Calculated properties

* elementary step Me-amd_ads + H2O_ads → HMe-amd_ads + OH_ads on the (10-11) facet of Ru, HMe-amd: N,N'-dimethylacetamidine, Me-amd: N,N'-dimethylacetamidinate: harmonic transition-state theory on optB88-vdW//rev-vdW-DF2 (remark: the same calculation in rev-vdW-DF2 missed its lab check on barriers) log₁₀(k1/s⁻¹), forward step, per site with θ = 1 for each adsorbed reactant, T = 200 °C 7.0, log₁₀(k1/s⁻¹), forward step, per site with θ = 1 for each adsorbed reactant, T = 300 °C 7.8, log₁₀(k1/s⁻¹), forward step, per site with θ = 1 for each adsorbed reactant, T = 400 °C 8.2, log10 of the reverse rate coefficient in s⁻¹ per surface site at 300 °C, for unit coverages of the reacting species 6.7
* step in which surface-bound Al(N(CH3)2)2 and ScCl3 react to leave Al(N(CH3)2)2Cl and ScCl2 bound to the (111) face of Al3Sc terminated by aluminum and scandium: harmonic transition-state theory on optB88-vdW//rev-vdW-DF2 (remark: the same calculation in rev-vdW-DF2 missed its lab check on barriers) log₁₀(k1/s⁻¹), forward step, per site with θ = 1 for each adsorbed reactant, T = 200 °C 2.4, log₁₀(k1/s⁻¹), forward step, per site with θ = 1 for each adsorbed reactant, T = 300 °C 4.1, log₁₀(k1/s⁻¹), forward step, per site with θ = 1 for each adsorbed reactant, T = 400 °C 5.3, log10 of the reverse rate coefficient in s⁻¹ per surface site at 300 °C, for unit coverages of the reacting species 10.9
* surface reaction SiH2Cl* → SiHCl* + H* on the Ni-terminated δ-Ni2Si(100) surface (axes b < a < c): harmonic transition-state theory on optB88-vdW//rev-vdW-DF2 (remark: the same calculation in rev-vdW-DF2 missed its lab check on barriers) log10 of the forward rate constant in s⁻¹ at 200 °C 10.4, log10 of the forward rate constant in s⁻¹ at 300 °C 10.9, log10 of the forward rate constant in s⁻¹ at 400 °C 11.3, log10 of the reverse rate coefficient in s⁻¹ per surface site at 300 °C, for unit coverages of the reacting species 12.7
* elementary step Mo(NH3)Cl* → MoCl* + NH3* on the Mo/N termination of β-Mo2N(001): harmonic transition-state theory on rev-vdW-DF2 (remark: this method missed its lab check on barriers) log10 of the forward rate constant in s⁻¹ at 200 °C 4.3, log10 of the forward rate constant in s⁻¹ at 300 °C 5.8, log10 of the forward rate constant in s⁻¹ at 400 °C 6.8
* surface reaction CHNH_ads → CH_ads + NH_ads on tetragonal WSi2(112), Si termination: harmonic transition-state theory on optB88-vdW//rev-vdW-DF2 (remark: the same calculation in rev-vdW-DF2 missed its lab check on barriers; the surface itself rearranges) log10 of the forward rate constant in s⁻¹ at 200 °C 4.4, log10 of the forward rate constant in s⁻¹ at 300 °C 5.8, log10 of the forward rate constant in s⁻¹ at 400 °C 6.9, log10 of the reverse rate coefficient in s⁻¹ per surface site at 300 °C, for unit coverages of the reacting species -4.7
* reaction Mo(N(CH3)2)4* + H* → Mo(N(CH3)2)3* + HN(CH3)2* on Mo(321): harmonic transition-state theory on optB88-vdW//rev-vdW-DF2 (remark: the same calculation in rev-vdW-DF2 missed its lab check on barriers; the barrier may be far too high, as the path may not begin at the reactant's lowest pose; only an estimate, as no saddle converged; further bonds break past the saddle) log₁₀(k1/s⁻¹), forward step, per site with θ = 1 for each adsorbed reactant, T = 200 °C 3.5, log₁₀(k1/s⁻¹), forward step, per site with θ = 1 for each adsorbed reactant, T = 300 °C 5.1, log₁₀(k1/s⁻¹), forward step, per site with θ = 1 for each adsorbed reactant, T = 400 °C 6.2, log10 of the reverse rate coefficient in s⁻¹ per surface site at 300 °C, for unit coverages of the reacting species -3.1
* CH3CH2CH2CH(ads) → CH3CH2CH2C(ads) + H(ads) on Si-terminated NbSi2(10-12): harmonic transition-state theory on RPBE//rev-vdW-DF2 log10 of the forward rate constant in s⁻¹ at 200 °C 7.4, log10 of the forward rate constant in s⁻¹ at 300 °C 8.4, log10 of the forward rate constant in s⁻¹ at 400 °C 9.1, log10 of the reverse rate coefficient in s⁻¹ per surface site at 300 °C, for unit coverages of the reacting species 5.5
* splitting of adsorbed H2 into 2 hydrogen adatoms on the (111) surface of rhodium precovered with 2.5 ethylcyclopentadienyl ligands per square nanometer, surface cell area 1.57 nm²: harmonic transition-state theory on r2SCAN+rVV10//rev-vdW-DF2 (remark: the same calculation in rev-vdW-DF2 missed its lab check on clean surfaces' barriers; an adsorbed state may be short-lived; it may split as it lands; the slab's lower magnetic state isn't used) log10 of the forward rate constant in s⁻¹ at 200 °C 13.0, log10 of the forward rate constant in s⁻¹ at 300 °C 12.8, log10 of the forward rate constant in s⁻¹ at 400 °C 12.5
* surface dissociation step Al(CH2CHCH2)I* + * → Al(CH2CHCH2)* + I* on Al/Ni-terminated NiAl(110): harmonic transition-state theory on optB88-vdW//rev-vdW-DF2 (remark: the same calculation in rev-vdW-DF2 missed its lab check on barriers; only an estimate, as no saddle converged) log10 of the forward rate constant in s⁻¹ at 200 °C 11.7, log10 of the forward rate constant in s⁻¹ at 300 °C 11.9, log10 of the forward rate constant in s⁻¹ at 400 °C 12.0, log10 of the reverse rate coefficient in s⁻¹ per surface site at 300 °C, for unit coverages of the reacting species 12.0
* reaction Cu(Me-amd)* → Cu(CH3NC(CH3)NCH2)* + H* on Al-terminated θ-CuAl2(001), Me-amd: N,N'-dimethylacetamidinate: harmonic transition-state theory on rev-vdW-DF2 (remark: this method missed its lab check on barriers; the surface itself rearranges) log10 of the forward rate constant in s⁻¹ at 200 °C 5.5, log10 of the forward rate constant in s⁻¹ at 300 °C 6.4, log10 of the forward rate constant in s⁻¹ at 400 °C 7.1, log10 of the reverse rate coefficient in s⁻¹ per surface site at 300 °C, for unit coverages of the reacting species 7.0, reactive sticking coefficient at 300 °C (log10) 0.0
* CCH2CH2CCCH2CHC* → CCH2CH2C* + CCH2CHC* on Ir(211): harmonic transition-state theory on RPBE//rev-vdW-DF2 log10 of the forward rate constant in s⁻¹ at 200 °C -4.4, log10 of the forward rate constant in s⁻¹ at 300 °C -1.4, log10 of the forward rate constant in s⁻¹ at 400 °C 0.7, log10 of the reverse rate coefficient in s⁻¹ per surface site at 300 °C, for unit coverages of the reacting species -1.9
* reaction Al(CH3CH(CH2)CH3)* + H* → Al* + CH3CH(CH3)CH3* on Al-terminated Al3Ta(110): harmonic transition-state theory on RPBE//rev-vdW-DF2 (remark: a lower minimum lies just before the saddle) log₁₀(k1/s⁻¹), forward step, per site with θ = 1 for each adsorbed reactant, T = 200 °C -1.6, log₁₀(k1/s⁻¹), forward step, per site with θ = 1 for each adsorbed reactant, T = 300 °C 1.0, log₁₀(k1/s⁻¹), forward step, per site with θ = 1 for each adsorbed reactant, T = 400 °C 2.8
* reaction cyclo[C(CCH2)CCHCHCH]* → cyclo[CCCHCHCH]* + CH2C* on Si-terminated NiSi2(111): harmonic transition-state theory on optB88-vdW//rev-vdW-DF2 (remark: the same calculation in rev-vdW-DF2 missed its lab check on barriers) log10 of the forward rate constant in s⁻¹ at 200 °C -3.4, log10 of the forward rate constant in s⁻¹ at 300 °C -0.5, log10 of the forward rate constant in s⁻¹ at 400 °C 1.5, log10 of the reverse rate coefficient in s⁻¹ per surface site at 300 °C, for unit coverages of the reacting species 4.5
* reaction Ti(N(CH3)2)3(Cp)* → Ti(CH3NCH2)(N(CH3)2)2(Cp)* + H* on Si-terminated C54-TiSi2(111): harmonic transition-state theory on optB88-vdW//rev-vdW-DF2 (remark: the same calculation in rev-vdW-DF2 missed its lab check on barriers; the barrier may be too low, as DFT didn't follow the whole path) log10 of the forward rate constant in s⁻¹ at 200 °C 2.0, log10 of the forward rate constant in s⁻¹ at 300 °C 3.9, log10 of the forward rate constant in s⁻¹ at 400 °C 5.2, log10 of the reverse rate coefficient in s⁻¹ per surface site at 300 °C, for unit coverages of the reacting species 5.3, reactive sticking coefficient at 300 °C (log10) -5.2
* surface dissociation step CH2C* + * → CHC* + H* on Hf/N-terminated HfN(100): harmonic transition-state theory on optB88-vdW//rev-vdW-DF2 (remark: the same calculation in rev-vdW-DF2 missed its lab check on barriers; the program warned about an electronic state) log10 of the forward rate constant in s⁻¹ at 200 °C 11.0, log10 of the forward rate constant in s⁻¹ at 300 °C 11.5, log10 of the forward rate constant in s⁻¹ at 400 °C 11.7, log10 of the reverse rate coefficient in s⁻¹ per surface site at 300 °C, for unit coverages of the reacting species 6.5
* Si3H8* dissociation to SiH3SiH2SiH2* + H* over Si-precovered, Si-terminated CoSi2(111) (16.1 adatoms/nm²), surface cell area 1.12 nm²: harmonic transition-state theory on RPBE//rev-vdW-DF2 (remark: the reactant is unbound in this method, so this means little) log10 of the forward rate constant in s⁻¹ at 200 °C 5.4, log10 of the forward rate constant in s⁻¹ at 300 °C 6.6, log10 of the forward rate constant in s⁻¹ at 400 °C 7.4